DFT results

Crystal & System & Functional & Remark & NQCC C_Q for ¹⁷O [MHz] \\
\hline
amorphous InGaZnO$_{4}$ cooled from the melt at 270 K/ps & O atom (bonded to 3 In; 2.87 Å from the defect) at an O vacancy holding one H (charge +1; as H on metal; the missing O was bonded to 1 In, 1 Ga and 2 Zn; nearest metals Ga at 1.9 Å, Zn at 2.4 Å, Zn at 2.5 Å, In at 2.8 Å and Ga at 3.3 Å) & HSE06 on r²SCAN geometries & such values missed their lab check; a learned potential made the glass & 4.00 \\